First-principles data

Crystal, Symmetry, Case, Method, Remark, E_form [eV atom⁻¹], experiment
Rh4NiSi2, R-3m, -, AM05, doubtful: it includes the strain energy of another functional's geometry, -0.6, -
RhCu₂Al₃, "P3̄m1, #164", -, optB86b-vdW, -, -0.5, -
Rb₂LaYO₄, "P2/m, #10", -, vdW-DF-cx, -, -2.9, -
MgCu2ZnO4, C2, -, r²SCAN, -, -1.5, -
CrMoP₂, "P6̄m2, #187", "P6̄m2 ordering, 6% unlike pairs", GGA-PBEsol, -, -0.6, -
Y₃ZnGa₂, "I4/mmm, #139", "I4/mmm ordering, 67% unlike pairs", GGA-PBEsol, -, -0.6, -
CaPtN, "P4₂/mmc, #131", -, SevenNet-l3i5 (machine-learned potential), -, -0.8, -
Pd2MnGa, Fm-3m, -, rVV10, -, -0.4, formation enthalpy = -218 kJ/mol (L21)
Mn2Co2PdPt5Ni6, Fmm2, -, GGA-PBEsol, -, -0.1, -
K₂SrPbSn₂O₇, "P3, #143", -, SevenNet-0 (machine-learned potential), -, -1.7, -
MgGaAlSe₃Te, "P1, #1", -, GGA-PBEsol, -, -0.7, -
ScB3N4, Amm2, Imm2 order, RPA@r²SCAN, -, -0.9, -
Ca₂Ni₄AgSb₃, "P4̄m2, #115", -, PET-OMat-S (machine-learned potential), -, -0.4, -
Ti2Nb2MoNi, P4mm, -, SevenNet-l3i5 (machine-learned potential), -, -0.1, -
InRhCo₂C, "P4/mmm, #123", -, LDA, doubtful: it includes the strain energy of another functional's geometry, -0.1, -
Chevrel-phase Mo₃Te₄, -, -, MS1, -, -0.3, -